* orthorhombic Al6Zr3HfSc2 [Imm2]: GGA-PBEsol electronic density of states near the Fermi level (within about 0.4 eV) 0.766 states/eV per atom, ΔH_mix relative to ScZr2Al3 (Imma) and ScHf2Al3 (Imma) 2.540 meV atom⁻¹